First-principles data

* polar orthorhombic ZrO$_{2}$ (space group Pca2_1) with 6.25% of the cations replaced by Ba and 6.25% by W, σ = 0, Zr$_{28}$Ba$_{2}$W$_{2}$O$_{64}$ SQS (one configuration), monodomain, direction 1 = longest axis, direction 3 = +P defined from the fluorite structure: r²SCAN+rVV10 (remark: not checked against measurements) elastic constant C11 248 GPa, elastic constant C22 308 GPa, elastic constant C33 312 GPa, elastic constant C23 119 GPa, elastic constant C13 75 GPa, elastic constant C12 99 GPa
* the gas-phase dissociative ionization e⁻ + RuF2Cl → RuF2 + Cl⁺ + 2 e⁻: CCSD(T)//ωB97X-D3(BJ) (remark: not checked against measurements) thermochemical threshold energy at 0 K 15.25 eV
* beta-Ga2O3 (space group C2/m), Ag on Ga's site, on the Ga site with 6 O neighbours at a mean 2.00 Å, net spin 1 μB at charge -1 and 0 μB at charge -2: DFT-r2SCAN (remark: such barriers missed their lab check, and real ones can be far lower) classical capture barrier from the configuration-coordinate curves (electron capture at charge -1) 0.15 eV, Marcus capture barrier (electron capture at charge -1) 0.14 eV
* H interstitial in amorphous In-Ga-Zn-O (In:Ga:Zn = 4:1:1), E$_{F}$ − E$_{CBM}$ = 0, Δμ = 0 with respect to ½H$_{2}$: DFT-r2SCAN (remark: a learned potential made the glass; not checked against measurements; some of its traps are shallow in r2SCAN, and may ionise in a larger cell) standard deviation over sites of the formation energy (charge -1) 0.37 eV